First-principles data

NaRbTe [P-62m] / DD-RSH-CAM / computed minimum direct band gap 2.163 eV
Sc2ZnSnO6 [R3] / DD-r2SCANH / computed minimum direct band gap 5.863 eV
Mo4GeC2Sb [P-6m2] / LAK (remark: doubtful: it includes the strain energy of another functional's geometry) / formation energy 0.06 eV/atom
CaCuZn2 [R3m] / WC / computed band gap 0.00 eV